DFT results

tetragonal SiC (#136)
functional: N12
c33: 542.9 GPa
c44: 156.2 GPa
ν (Hill average): 0.216
hardness (Vickers, empirical estimate): 23.11 GPa
longitudinal wave velocity of the polycrystalline aggregate: 11.52 km/s
isotropic aggregate V_S: 6.932 km/s
observed: SiC (phase not stated): longitudinal speed of sound = 11.94 km/s (typical polycrystalline ceramic, density 3.16 g/cm3), transverse speed of sound = 7.2 km/s (ceramic, armour-grade tile, density 3.155 g/cm3, ultrasonic); SiC (α, P63mc): Poisson's ratio = 0.16 (ceramic, sintered), Vickers hardness = 2500 kgf/mm² (pressureless-sintered dense commercial ceramic)

tetragonal NiRh₈ (#139)
functional: PBEsol
c33: 440.3 GPa
c44: 190.6 GPa
ν (Hill average): 0.271
longitudinal wave velocity of the polycrystalline aggregate: 6.336 km/s
isotropic aggregate V_S: 3.552 km/s
Θ_D (elastic): 497.8 K

Ni2AgIn (P-3m1)
functional: PBEsol
c33: 207.2 GPa
c44: 36.85 GPa
ν (Hill average): 0.334
longitudinal wave velocity of the polycrystalline aggregate: 4.596 km/s
isotropic aggregate V_S: 2.293 km/s
Θ_D (elastic): 303.5 K

CaZnO2 (P3121)
functional: PBEsol
c33: 146.2 GPa
c44: 27.44 GPa
ν (Hill average): 0.427
longitudinal wave velocity of the polycrystalline aggregate: 5.638 km/s
isotropic aggregate V_S: 2.016 km/s
Θ_D (elastic): 285.7 K

tetragonal Cu₂Pd₃W (#123)
functional: PBEsol
c33: 239.0 GPa
c44: 126.6 GPa
ν (Hill average): 0.328
longitudinal wave velocity of the polycrystalline aggregate: 4.995 km/s
isotropic aggregate V_S: 2.526 km/s
Θ_D (elastic): 353.0 K

trigonal ZrHfCN (#156)
functional: PBEsol
c33: 471.7 GPa
c44: 200.7 GPa
ν (Hill average): 0.209

rhombohedral In₄PAs₃ (#166)
functional: PBEsol
c33: 97.18 GPa
c44: 43.52 GPa
ν (Hill average): 0.329
longitudinal wave velocity of the polycrystalline aggregate: 4.086 km/s
isotropic aggregate V_S: 2.062 km/s
Θ_D (elastic): 245.7 K

hexagonal Al₂Zr₆P (#189)
functional: r2SCAN
c33: 159.0 GPa
c44: 78.43 GPa
ν (Hill average): 0.284
longitudinal wave velocity of the polycrystalline aggregate: 5.912 km/s
isotropic aggregate V_S: 3.249 km/s
Θ_D (elastic): 394.2 K

trigonal GaCo₂Ge₂ (#164)
functional: LDA
c33: 350.9 GPa
c44: 61.04 GPa
ν (Hill average): 0.319
longitudinal wave velocity of the polycrystalline aggregate: 5.445 km/s
isotropic aggregate V_S: 2.808 km/s
Θ_D (elastic): 398.1 K

rhombohedral Ga₃WHf₂ (#166)
functional: HISS
c33: 307.5 GPa
c44: 126.3 GPa
ν (Hill average): 0.243
longitudinal wave velocity of the polycrystalline aggregate: 4.993 km/s
isotropic aggregate V_S: 2.910 km/s
Θ_D (elastic): 374.1 K

tetragonal Pd₆LaTe₂ (#107)
functional: PBEsol
c33: 151.2 GPa
c44: 18.46 GPa
ν (Hill average): 0.390
longitudinal wave velocity of the polycrystalline aggregate: 3.753 km/s
isotropic aggregate V_S: 1.595 km/s
Θ_D (elastic): 198.8 K

SrAgZnSi2 (I-4m2)
functional: PBEsol
c33: 156.7 GPa
c44: 63.14 GPa
ν (Hill average): 0.230
longitudinal wave velocity of the polycrystalline aggregate: 5.180 km/s
isotropic aggregate V_S: 3.069 km/s
Θ_D (elastic): 379.5 K

rhombohedral Ti₅Zr₃N₈ (#166)
functional: PBEsol
c33: 477.7 GPa
c44: 210.9 GPa
ν (Hill average): 0.240

hexagonal Pd₆ScGe₂ (#189)
functional: r2SCAN
c33: 155.1 GPa
c44: 52.46 GPa
ν (Hill average): 0.374
longitudinal wave velocity of the polycrystalline aggregate: 4.540 km/s
isotropic aggregate V_S: 2.036 km/s
Θ_D (elastic): 274.6 K

rhombohedral SnGeSeTe (#160)
functional: PBEsol
c33: 54.33 GPa
c44: 39.36 GPa
ν (Hill average): 0.226
longitudinal wave velocity of the polycrystalline aggregate: 3.642 km/s
isotropic aggregate V_S: 2.166 km/s
Θ_D (elastic): 239.9 K

tetragonal Zn₅Ir₄ (#139)
functional: PBEsol
c33: 308.0 GPa
c44: 93.59 GPa
ν (Hill average): 0.340
longitudinal wave velocity of the polycrystalline aggregate: 4.515 km/s
isotropic aggregate V_S: 2.225 km/s
Θ_D (elastic): 311.6 K

tetragonal Y₂CaAs₂ (#127)
functional: PBEsol
c33: 146.9 GPa
c44: 45.75 GPa
ν (Hill average): 0.219
longitudinal wave velocity of the polycrystalline aggregate: 5.139 km/s
isotropic aggregate V_S: 3.081 km/s
Θ_D (elastic): 353.9 K

trigonal AlLaGe₂ (#164)
functional: PBEsol
c33: 116.7 GPa
c44: 49.03 GPa
ν (Hill average): 0.328
longitudinal wave velocity of the polycrystalline aggregate: 4.380 km/s
isotropic aggregate V_S: 2.214 km/s
Θ_D (elastic): 262.2 K

tetragonal MoTiC (#109)
functional: PBEsol
c33: 290.2 GPa
c44: 98.66 GPa
ν (Hill average): 0.325
longitudinal wave velocity of the polycrystalline aggregate: 6.851 km/s
isotropic aggregate V_S: 3.489 km/s
Θ_D (elastic): 500.0 K

tetragonal AgNiCa₂C (#123)
functional: HISS
c33: 281.4 GPa
c44: 21.44 GPa
ν (Hill average): 0.262

tetragonal Cu₃Ag₅ (#107)
functional: PBEsol
c33: 147.4 GPa
c44: 62.00 GPa
ν (Hill average): 0.371
longitudinal wave velocity of the polycrystalline aggregate: 4.207 km/s
isotropic aggregate V_S: 1.903 km/s
Θ_D (elastic): 260.7 K

hexagonal In₃FeSc₃Ge₂ (#189)
functional: PBEsol
c33: 134.3 GPa
c44: 69.39 GPa
ν (Hill average): 0.259
longitudinal wave velocity of the polycrystalline aggregate: 5.013 km/s
isotropic aggregate V_S: 2.860 km/s
Θ_D (elastic): 355.3 K

Hf4Zr2TiN7 (R3m)
functional: PBEsol
c33: 441.7 GPa
c44: 206.3 GPa
ν (Hill average): 0.252

beta-Ni₄Mo
functional: HSE06
c33: 320.8 GPa
c44: 133.7 GPa
ν (Hill average): 0.331
longitudinal wave velocity of the polycrystalline aggregate: 6.151 km/s
isotropic aggregate V_S: 3.095 km/s
Θ_D (elastic): 461.2 K

tetragonal Al₃AgNi₂ (#123)
functional: PBEsol
c33: 154.1 GPa
c44: 85.47 GPa
ν (Hill average): 0.329
longitudinal wave velocity of the polycrystalline aggregate: 5.807 km/s
isotropic aggregate V_S: 2.931 km/s
Θ_D (elastic): 414.9 K

tetragonal AlGa₄Rh (#140)
functional: r2SCAN
c33: 211.5 GPa
c44: 14.22 GPa
ν (Hill average): 0.367
longitudinal wave velocity of the polycrystalline aggregate: 4.559 km/s
isotropic aggregate V_S: 2.088 km/s
Θ_D (elastic): 275.6 K

Sc2TiB6 (P6/mmm)
functional: PBEsol
c33: 407.9 GPa
c44: 223.6 GPa
ν (Hill average): 0.115
longitudinal wave velocity of the polycrystalline aggregate: 11.40 km/s
isotropic aggregate V_S: 7.521 km/s
Θ_D (elastic): 1165 K

ZrNbN (P4/nmm)
functional: PBEsol
c33: 399.0 GPa
c44: 96.57 GPa
ν (Hill average): 0.295
longitudinal wave velocity of the polycrystalline aggregate: 6.722 km/s
isotropic aggregate V_S: 3.623 km/s
Θ_D (elastic): 498.1 K

tetragonal Ta₁₀Ge₅Si (#97)
functional: HSE06
c33: 360.6 GPa
c44: 129.3 GPa
ν (Hill average): 0.255

hexagonal NbZrHf₂N₄ (#187)
functional: PBEsol
c33: 551.0 GPa
c44: 134.3 GPa
ν (Hill average): 0.260
longitudinal wave velocity of the polycrystalline aggregate: 6.782 km/s
isotropic aggregate V_S: 3.864 km/s
Θ_D (elastic): 570.7 K

SrZnGe (P-6m2)
functional: r2SCAN
c33: 90.87 GPa
c44: 28.32 GPa
ν (Hill average): 0.205
longitudinal wave velocity of the polycrystalline aggregate: 4.479 km/s
isotropic aggregate V_S: 2.728 km/s
Θ_D (elastic): 308.2 K

tetragonal Ir₂Hf₂Ca (#139)
functional: PBEsol
c33: 206.9 GPa
c44: 30.63 GPa
ν (Hill average): 0.378
longitudinal wave velocity of the polycrystalline aggregate: 3.848 km/s
isotropic aggregate V_S: 1.706 km/s
Θ_D (elastic): 206.1 K